compound; space group; case; theory; remark; result
ZnInGaO₄; R3m; substitutional Zr impurity at the In site; HSE06 + a hydrogenic model with r2SCAN's band mass; "less sure for a partly filled d or f shell; the host's gap may be too narrow; this method missed its lab check"; "(+/0) thermodynamic transition level above the valence band edge 3.01 eV; (+/0) thermodynamic transition level below the conduction band edge 0.03 eV"
interface between Si₄O₅N₂ and Si(001); -; Si dangling bond (backed by three Si, a model of the Pb1 centre) with added SH near the interface, 1.1 Å into the Si from interface 2; HISS; "one site in one model; the site was built around H, so may be tight; a lower structure may be missing; not checked against measurements"; "passivation reaction energy (negative if exothermic) exchanging atoms with orthorhombic S8 and H2 molecules (Fermi level at mid-gap of Si) -0.21 eV; ΔE_pass (from H₂S, 1/2 H₂ released, EF at Si midgap, negative if exothermic) 0.29 eV"
polar orthorhombic (Pca21) HfO₂; -; stress-free; G0W0@r2SCAN on r2SCAN+rVV10 geometries; -; calculated band-gap energy 6.5 eV
gas-phase reaction SiH3(OH) → SiH2 + H2O; -; -; transition-state theory on CCSD(T)//PBE0-D3(BJ); not checked against measurements; "common logarithm of the unimolecular rate coefficient in the high-pressure limit (s⁻¹), 200 °C -23.7; common logarithm of the unimolecular rate coefficient in the high-pressure limit (s⁻¹), 300 °C -17.2; common logarithm of the unimolecular rate coefficient in the high-pressure limit (s⁻¹), 400 °C -12.6"
Ru(0001)/TaN(111)/Ru(0001) junction with an 3-atomic-plane, Ta-terminated rock-salt TaN spacer between hcp Ru electrodes; -; listed from the bottom up, matched at 4:3:4 surface cells, strained by up to 0.3%, each crystal's close-packed rows turned from the last one's by 30° then 30°; RPBE; "the same calculation in r2SCAN missed its lab check; an idealized interface"; thermodynamic work of adhesion, upper ruthenium on TaN 5.17 J/m²
hydroxylated rutile SnO2(110), with 4.7 terminal OH and 4.7 bridging OH per nm², after adsorbing 0.8 HCl per nm²; -; 1.29 nm² cell; r2SCAN+rVV10; sensitive to the slab's thickness; "avg. Bader partial charge, added H on 1 O 0.66 e; average H–O bond length of added H bonded to 1 O 1.042 Å"
clean RuAl(110) surface; -; "C atom (bonded to O and Cr; one of 2 alike) of intact adsorbed Cr(CO)6, coverage 1.00 per nm²"; RPBE ΔSCF on r2SCAN+rVV10 geometries; "its lab check passed, but had no case like this; at best metastable, as a reacted form is lower"; EB(C 1s) (EF = 0, calibrated to one experimental line) 285.48 eV
HfZrO4; Pc; W on Hf's site, net spin 3 μB at charge -1 and 2 μB at charge -2; DD-r2SCAN; one charge is never the lowest (negative U); "(-/2-) thermodynamic transition level above the valence band edge 5.52 eV; (-/2-) thermodynamic transition level below the conduction band edge 0.81 eV"
interstitial O in amorphous In-Zn-O with an In/Zn atomic ratio of 1/3; -; charge -1, with O bonded to Zn at 2.09 Å, In at 2.13 Å, Zn at 2.30 Å; r2SCAN; a learned potential made the glass; net charge on that O (Bader partitioning) -0.90 e
Si dangling bond (backed by one Ge, one O and one Si) near the interface of HfO₂/SiO₂ on Si₀.₇₅Ge₀.₂₅(001) strained to Si; -; 0.6 Å into the Si0.75Ge0.25 from interface 1, the upper (001) face of Si0.75Ge0.25 against SiO2, total charge 0, reaction: Si• + H2 → Si-H + H; HSE06; "one path at one site in one model; the released atom ends up bonded, not free; this method missed its lab check"; "barrier for the forward reaction 0.86 eV; backward barrier 0.85 eV; reaction energy 0.01 eV"
Zr(0001)/w-Al₀.₆₇Sc₀.₃₃N(0001)/Zr(0001) junction in short circuit; -; 8 cation planes thick, ordered alloy with zigzag chains of the rarer cation, hcp Zr strained to fit the film, single domain, planes counted from the interface that the polarization points away from; r2SCAN+rVV10; "not checked against measurements; an interface reacted"; "cation–anion polar displacement along the film normal in cation plane 7 0.50 Å; cation–anion polar displacement along the film normal in cation plane 8 -0.91 Å"
[TiCl(OH)(H₂O)₄]²⁺(aq) ⇌ [TiOCl(H₂O)₄]⁺(aq) + H⁺(aq); -; -; ωB97M-V/SMD//B3LYP-D4 with no outer waters and a literature proton hydration energy; "this method missed its lab check; the method's mean absolute error on like measurements is 4.1 log units"; "pKa (25 °C) -12.5; ΔG° of reaction at 25 °C -71.4 kJ/mol"